When a Si dangling bond (backed by three O) with added Br near the interface of SiO2 on Si0.75Ge0.25(110) strained to Si (a-SiO$_2$ side of interface 2, d = 4.3 Å) is calculated with HISS (remark: one site in one model; the site was built around H, so may be tight; a lower structure may be missing; not checked against measurements), the binding energy of Br relative to a free Br atom (positive if bound), charge state 0 before and after binding is 3.89 eV, the energy gain upon attaching an isolated bromine atom with the electron chemical potential at the VBM of Si$_{0.75}$Ge$_{0.25}$ is 3.10 eV, the E$_b$ vs. free Br atom (E$_F$ = E$_v$ + E$_g$/2 in Si$_{0.75}$Ge$_{0.25}$, > 0 if bound) is 3.68 eV and the Br binding energy E$_b$ (free-atom reference, positive if bound, E$_F$ at the Si$_{0.75}$Ge$_{0.25}$ CBM) is 3.89 eV.